First-principles data

Within PBEsol, NbCo4Al5 (P4/mmm) is found to have a formation energy of -0.56 eV atom⁻¹.
Y4Ga2Al (R-3m) was studied in HSE06, where its formation energy equals -0.47 eV atom⁻¹.
Within RPA@r2SCAN, YGa3N4 (I-42m) is found to have a formation energy of -0.75 eV atom⁻¹.
Within PBEsol, K3SbSe3 (R3m) is found to have a formation energy of -0.88 eV atom⁻¹.
Within LDA, KTaF6 (Fm-3m) is found to have a formation energy of -3.40 eV atom⁻¹.
Within PBEsol, BeZnSn2N4 (I-4) is found to have a formation energy of -0.25 eV atom⁻¹.
LiAgIn2Se2S2 (C2) was studied in MACE-MPA-0+D3(BJ) (machine-learned potential), where its formation energy equals -0.69 eV atom⁻¹.
MgWPt2 (P4/mmm) was studied in LDA, where its formation energy equals -0.54 eV atom⁻¹.
Within r²SCAN, ordered Sn0.125Ge0.625Si0.25 (Pmm2) is found to have a formation energy of 0.05 eV atom⁻¹.
Ag2HgGeSe4 (I-42m) was studied in PET-OMAD-S (machine-learned potential), where its formation energy equals -0.17 eV atom⁻¹.
Within optB88-vdW, YScCdAg (F-43m) is found to have a formation energy of -0.31 eV atom⁻¹.
Ti2NbGe3 (P-6m2) was studied in MACE-MPA-0 (machine-learned potential), where its formation energy equals -0.37 eV atom⁻¹.
hexagonal NbSi2 was studied in HSE06, where its formation energy equals -0.63 eV atom⁻¹. When it is measured, the formation enthalpy is -138.1 kJ/mol (hexagonal, 298 K).
Within HSE06, TaW2MoAs4 (Pmm2) (remark: doubtful: it includes the strain energy of another functional's geometry) is found to have a formation energy of -0.20 eV atom⁻¹.
Within PET-OMAD-S (machine-learned potential), AgCuScAlS4 (I-4) is found to have a formation energy of -0.97 eV atom⁻¹.
Within PET-MAD-S 1.6 (machine-learned potential), Zn2InN (P63/mmc) is found to have a formation energy of 0.11 eV atom⁻¹.
Rh3Ni2 (C2/m) was studied in LDA (remark: doubtful: it includes the strain energy of another functional's geometry), where its formation energy equals 0.04 eV atom⁻¹.
SrPd3Au2 (P6/mmm) was studied in WC (remark: doubtful: it includes the strain energy of another functional's geometry), where its formation energy equals -0.47 eV atom⁻¹.
Within r²SCAN, MoIrGeSi (Cmmm) is found to have a formation energy of -0.16 eV atom⁻¹.
Sr2CaMgO4 (I-4m2) was studied in r²SCAN, where its formation energy equals -2.88 eV atom⁻¹.
Within HSE06+D3(BJ), Ta2MoWS8 (P1) is found to have a formation energy of -1.16 eV atom⁻¹.
Cu4AlSn (F-43m) was studied in LDA (remark: doubtful: it includes the strain energy of another functional's geometry), where its formation energy equals -0.03 eV atom⁻¹.
Ge3Si (R3m) was studied in PET-OMAD-S (machine-learned potential), where its formation energy equals 0.01 eV atom⁻¹.
Within PET-MAD-S 1.6 (machine-learned potential), LaScP2 (P4/mmm) is found to have a formation energy of -1.57 eV atom⁻¹.